Simulation summary

1. Au3Ge [Pm-3m, #221]: vdW-DF3-opt2 heat of formation 0.09 eV per atom
2. AuGe2SiP4 [Fmm2]: DFT (r2SCAN) (remark: doubtful: the cell's symmetry or starting geometry may have kept it from a lower structure) electronic DOS in a window of about ±0.2 eV centered on the Fermi energy 0.309 states/eV per atom
3. La3Hf2ScGa6 [Cmmm, #65]: HISS electronic DOS in a window of about ±0.4 eV centered on the Fermi energy 0.543 states/eV per atom
4. anti-CdI2-type Ta2C: DFT (LDA) lowest Γ-point phonon frequency excluding acoustic modes (imaginary reported as negative) 132.1 1/cm